- Sb4Si3 (P6_3/m): PBEsol density of states within about 0.4 eV of the Fermi level 0.324 states/eV per atom
- MoNbS5Te3W2 (Pm), -1% equibiaxial strain in (001): LDA density of states within about 0.4 eV of the Fermi level 0.386 states/eV per atom, energy relative to the unstrained cell 2.358 meV/atom, mean in-plane stress, positive in tension -1.988 GPa
- MoNbS4 (P-3m1), +1.6% equibiaxial strain in (0001): LDA (VWN) (remark: doubtful: the average over energy may be far from the value at the Fermi level itself, and can even change the other way) density of states within about 0.4 eV of the Fermi level 0.363 states/eV per atom
- Co6Ge6Y (P6/mmm): PBE density of states within about 0.4 eV of the Fermi level 0.738 states/eV per atom
- C9Si7 (Pmm2): r2SCAN density of states within about 0.4 eV of the Fermi level 0.052 states/eV per atom
- Pd4Se5SnTe5 (P3m1): LAK density of states within about 0.4 eV of the Fermi level 0.433 states/eV per atom
- MoN2W (P-3m1): AM05 (remark: doubtful: the cells may differ in a second way, such as a distortion that only some of them made, so their differences needn't come from the stated change) density of states within about 0.4 eV of the Fermi level 0.463 states/eV per atom
- BrNi2P (P-6m2): rev-vdW-DF2 density of states within about 0.4 eV of the Fermi level 0.899 states/eV per atom, spin polarisation near the Fermi level -36.06 %, largest spin moment on one atom 0.825 μB
- Hg6S5Se (C2/m): PBE (remark: doubtful) density of states within about 0.4 eV of the Fermi level 0.343 states/eV per atom
- NbP2Ta (Pmm2), 25% unlike-species pairs, Pmm2 ordering: LAK density of states within about 0.4 eV of the Fermi level 0.171 states/eV per atom
- CoNiSi4 (R-3m), -1% strain applied along the [11-20] axis: PBEsol density of states within about 0.4 eV of the Fermi level 0.199 states/eV per atom, energy relative to the unstrained cell 0.907 meV/atom, uniaxial stress, positive in tension -2.245 GPa
- CoSn8Y2 (P4/mmm): LDA density of states within about 0.4 eV of the Fermi level 0.550 states/eV per atom
- CrN (I4/mmm), -1.5% equibiaxial strain in (001): PBEsol density of states within about 0.4 eV of the Fermi level 0.771 states/eV per atom, largest spin moment on one atom 2.054 μB, energy relative to the unstrained cell 8.952 meV/atom, mean in-plane stress, positive in tension -11.39 GPa [observed: unstrained CrN (phase not stated): ordered moment 2.36 μB (for Cr, 4.2 K, low-temperature distorted phase, neutron diffraction)]
- AsMg10Tl (Amm2): PBEsol density of states within about 0.4 eV of the Fermi level 0.397 states/eV per atom
- BInNP (Amm2): r2SCAN density of states within about 0.4 eV of the Fermi level 0.203 states/eV per atom
- ZrTiSn2Te8 (P2/m): LDA (VWN) density of states within about 0.4 eV of the Fermi level 0.579 states/eV per atom
- Si8Ti3W4Zr (Pm): LDA density of states within about 0.4 eV of the Fermi level 0.623 states/eV per atom, largest spin moment on one atom 0.002 μB
- Ge2Pd7Si2 (P3m1): PBEsol density of states within about 0.4 eV of the Fermi level 0.328 states/eV per atom
- HfMoO8Ti2 (Cmm2): PBE density of states within about 0.4 eV of the Fermi level 0.295 states/eV per atom, spin polarisation near the Fermi level 73.83 %, largest spin moment on one atom 0.874 μB
- Co3NiSi8 (C2/m), +2.4% biaxial strain in the (100) plane: optB88-vdW density of states within about 0.4 eV of the Fermi level 0.307 states/eV per atom
- spinel Ni3O4: PBE density of states within about 0.4 eV of the Fermi level 0.618 states/eV per atom
- Ge5Sb8Si (Pm): LDA density of states within about 0.4 eV of the Fermi level 0.296 states/eV per atom
- FeNbTe4 (Pm): PBE density of states within about 0.4 eV of the Fermi level 0.661 states/eV per atom
- HfTaC2 (Pm), +4.5% shear strain between [001] and [010]: vdW-DF-cx density of states within about 0.4 eV of the Fermi level 0.253 states/eV per atom
- V3WO8 (Cmmm), on the lattice of Nb3WO8: r2SCAN density of states within about 0.4 eV of the Fermi level 0.367 states/eV per atom, spin polarisation near the Fermi level 99.28 %, largest spin moment on one atom 1.765 μB
- Zr6NbGeO16 (C2): PBEsol (remark: doubtful) density of states within about 0.4 eV of the Fermi level 0.201 states/eV per atom
- Al7CuRu8 (I4/mmm), +1.5% equibiaxial strain in (001): r2SCAN density of states within about 0.4 eV of the Fermi level 0.812 states/eV per atom, energy relative to the unstrained cell 6.239 meV/atom, mean in-plane stress, positive in tension 4.936 GPa
- Cr5Te8 (C2/m), +2% biaxial strain in the (001) plane: PBEsol density of states within about 0.4 eV of the Fermi level 0.417 states/eV per atom, spin polarisation near the Fermi level 18.89 %, largest spin moment on one atom 2.801 μB
- TiMo3Te8 (Imm2): rev-vdW-DF2 density of states within about 0.4 eV of the Fermi level 0.438 states/eV per atom
- CuAl2-type CrSb2 (I4/mcm), spins ferromagnetic: PBEsol density of states within about 0.4 eV of the Fermi level 0.684 states/eV per atom, spin polarisation near the Fermi level 18.89 %, largest spin moment on one atom 1.789 μB [observed: CrSb2 (phase not stated): ordered moment 1.94 μB (for Cr, 4 K, neutron diffraction)]
- Ge3Sc2Te6 (R3m), +2% equibiaxial strain in (0001): rev-vdW-DF2 density of states within about 0.4 eV of the Fermi level 0.267 states/eV per atom, energy relative to the unstrained cell 5.343 meV/atom, mean in-plane stress, positive in tension 1.463 GPa
- Co5Ge3Pt3Si (P3m1): PBEsol density of states within about 0.4 eV of the Fermi level 0.796 states/eV per atom, spin polarisation near the Fermi level -15.32 %, largest spin moment on one atom 0.654 μB